Simulation summary

formula, system, functional, remark, result
gaseous C2F5CH2OH, "name: 2,2,3,3,3-pentafluoro-1-propanol", ωB97X-D3(BJ), -, R_C–O 1.403 Å; R_O–H 0.963 Å; length of the shortest C-H bond 1.090 Å; length of the longest C–H bond 1.097 Å; shortest C–C bond length 1.523 Å; C-C bond length (max.) 1.549 Å
gas-phase reaction Ge(iBu)Cl3 → GeCl3 + iBu, -, a collision-limit estimate on ωB97M(2)//PBE0-D3(BJ), not checked against measurements, "log10(k∞,max/s⁻¹) at 200 °C -16.7; log10(k∞,max/s⁻¹) at 300 °C -10.2; log10(k∞,max/s⁻¹) at 400 °C -5.7"
α-AlF3(01-12) at its sixfold-coordinated site, "ligand transfer F* + BCl3 → Cl* + BFCl2, which hands Cl to a top Al atom (originally bonded to 6 F; already with 2 Cl in place of as many F), surface area of 1.92 nm² per cell", ωB97M-V//r2SCAN+rVV10, r2SCAN+rVV10 missed its lab check on barriers; a higher saddle may lie on the way; the barrier may be largely the molecule's release from another site; the product has a lower form, overall barrier including desorption (largest rise from any state to a later one) 3.27 eV
amorphous HfO2 with 6.7 OH per nm², "(cyclopentadienyl)tris(dimethylamido)hafnium adsorbed on a full inhibitor layer of acetylacetone (enol) (bound by Hacac + OH* → C5H7O2* + H2O; 3.3 per nm²), 1.19 nm² cell", transition-state theory on HSE06-D3(BJ)//r2SCAN+rVV10, not checked against measurements; one patch of a glass that a learned potential made; with estimated vibrations, common logarithm of k_des in s⁻¹ for the molecularly adsorbed species leaving intact at 150 °C 11.2; common logarithm of k_des in s⁻¹ for the molecularly adsorbed species leaving intact at 250 °C 12.7
the gas-phase dissociative electron attachment e⁻ + SnMeBr → SnBr + CH3⁻, -, r2SCAN-D4//ωB97X-D3(BJ), not checked against measurements, thermodynamic energy threshold E_thr at 0 K 2.27 eV
[RuO4(OH)]⁻ in aqueous solution, "distorted trigonal bipyramidal, singlet", B3LYP-D4/C-PCM with no outer waters, -, shortest bond length from Ru to oxo 1.696 Å; longest bond length from Ru to oxo 1.717 Å; d(Ru–OH) 2.236 Å
gaseous ZnCl2(AsH3), name: (arsine)dichlorozinc, ωB97X-D3(BJ), -, Zn Hirshfeld charge 0.43 e; partial charge per Cl atom (Hirshfeld) -0.34 e; Hirshfeld charge on the arsine ligand 0.26 e
cubic diamond (C), "S(i) migration, path: the lowest for long-range travel, charge 0", r2SCAN, a rival form or path lies close; this method missed its lab check, "migration barrier at a hydrostatic volumetric strain of -1.5% 4.064 eV; migration barrier at a hydrostatic volumetric strain of +1.5% 3.951 eV; migration energy at -2% biaxial strain in the (001) plane for the most favorable orientation 5.129 eV; migration energy at +2% biaxial strain in the (001) plane for the most favorable orientation 4.251 eV; migration energy at -1% strain under uniaxial stress along [110], most favorable orientation 4.113 eV; migration energy at +1% strain under uniaxial stress along [110], most favorable orientation 3.946 eV"